compound, space group, method, real part of the relative permittivity at 633 nm, dielectric loss factor ε″ at 633 nm wavelength
EuAg5, P6/mmm, DFT-r2SCAN, -14, 7.8
Sc6GeS5, C2/m, DFT-r2SCAN, 2.9, 3.9
SrPt2ZnGa2, P-3m1, DFT-r2SCAN, -2.7, 8.2
SrMg5In2, Immm, DFT-r2SCAN, -11, 29
Sr3YSn12, P4/mmm, DFT-r2SCAN, -28, 20
Ba5InI4, I4/m, r2SCAN+rVV10, 0.74, 5.3
Mg2Ni2Sn, Immm, DFT-r2SCAN, -1.3, 14
Ca2RhGa12, P4/mmm, DFT-r2SCAN, 2.9, 28
Mg6AlSn, Amm2, DFT-r2SCAN, -34, 20
La4BBr5, C2/m, r2SCAN+rVV10, 3.5, 3.1
ScPd2Cu, P4/mmm, DFT-r2SCAN, 9.3, 32
Mg8Pd2In, C2/m, DFT-r2SCAN, -26, 15
Zr3Pd3Zn2Al, Amm2, DFT-r2SCAN, -2.4, 27
Sc4AuAl12, Im-3m, DFT-r2SCAN, -5.4, 34
C16H4AgCl4N8, I41/a, r2SCAN+rVV10, 2.2, 4.6
V6MoGe, Cmmm, DFT-r2SCAN, 3.6, 26
B20 ReSi, -, DFT-r2SCAN, 14, 10
BaCaPd2, Amm2, DFT-r2SCAN, -0.38, 11
CdPo, F-43m, r2SCAN+rVV10, 13, 4.9
UPuNiPt, F-43m, DFT-r2SCAN, 4.1, 33
Sr2RhPdH6, I4/mmm, DFT-r2SCAN, -7.7, 5.8
Rb3Tl3As2, Cmcm, r2SCAN+rVV10, 7.8, 9.4
Zn3Ga3Sn, P63/mmc, DFT-r2SCAN, -46, 31
NiCuZn2, Pmmn, DFT-r2SCAN, -6.4, 12
Sc3Ni4P4, Immm, DFT-r2SCAN, 7.9, 20
CrPd3H, Pm-3m, DFT-r2SCAN, -3.8, 11
NbPtSi, Pnma, DFT-r2SCAN, 7.9, 21
Sr2PtCu, P21/m, DFT-r2SCAN, -1.6, 14
Y4CuTe3, Cmmm, r2SCAN+rVV10, 1.8, 5.8
YPd2Al2, I4/mmm, DFT-r2SCAN, -13, 7.4
Ba2PtCu, P21/m, DFT-r2SCAN, -0.95, 12
CaRh2In, Fm-3m, DFT-r2SCAN, 0.16, 18